Computed values

Task: estimate the SevenNet-0 (machine-learned potential) result for Ti2N2O (space group Cmc2_1).
Answer: softest optical mode frequency at q = 0 (negative if unstable) 121.7 cm⁻¹

Task: estimate the RPBE+D3 result for GeSSe (space group P3m1).
Answer: softest optical mode frequency at q = 0 (negative if unstable) 142.3 cm⁻¹